Calculated properties

gas-phase dissociative electron attachment e⁻ + Si(iBu)Cl2 → SiCl2⁻ + iBu; B2GP-PLYP-D3(BJ)//ωB97X-D3(BJ) (remark: not checked against measurements); thermochemical threshold energy at 0 K 0.81 eV
dissociative attachment process e + MoH2F4 → F + MoH2F3⁻ in the gas phase; B2GP-PLYP-D3(BJ)//ωB97X-D3(BJ) (remark: not checked against measurements); thermochemical threshold energy at 0 K 1.50 eV
dissociative attachment process e + RuH(CO)3 → H + Ru(CO)3⁻ in the gas phase; B2GP-PLYP-D3(BJ)//ωB97X-D3(BJ) (remark: not checked against measurements); thermochemical threshold energy at 0 K 0.33 eV
gas-phase dissociative electron attachment e⁻ + MeOCH2CH2OMe → CH3OCH2CH2OCH2⁻ + H, parent molecule: 1,2-dimethoxyethane; r2SCAN-D4//ωB97X-D3(BJ) (remark: not checked against measurements); thermochemical threshold energy at 0 K 3.93 eV